Task: estimate the PBE+D3(BJ) result for AlB3P4 (space group #215) (remark: doubtful: it includes the strain energy of another functional's geometry).
Answer: ΔE_mix vs. F-43m BP and F-43m AlP 261.7 meV/atom